1. AlCNZr in P4/mmm, (001) plane strained biaxially by +0.75%: LDA mean density of states in a window of roughly ±0.2 eV centred on E_F 0.252 states/eV per atom